DFT results

| Compound | Space group | Method | Real relative permittivity (n² − k²) at 633 nm | Dielectric loss factor ε″ at 633 nm wavelength |
|---|---|---|---|---|
| rhombohedral Nb$_7$Rh | No. 166 | r2SCAN | -12 | 30 |
| orthorhombic CaPtGa$_3$ | No. 63 | r2SCAN | -2.3 | 21 |
| tetragonal ZrTi$_2$V | No. 123 | r2SCAN | 2.0 | 18 |
| Sc2Pd2Si | C2/c | r2SCAN | -3.7 | 17 |
| hexagonal Mg$_4$RhIrGe$_2$ | No. 187 | r2SCAN | 2.0 | 16 |
| monoclinic Ag$_8$AuIn$_2$ | No. 12 | r2SCAN | -18 | 10 |
| hexagonal Hf$_6$AuAl$_2$ | No. 189 | r2SCAN | 7.5 | 23 |
| tetragonal Sc$_2$MgZn$_2$ | No. 127 | r2SCAN | -4.4 | 19 |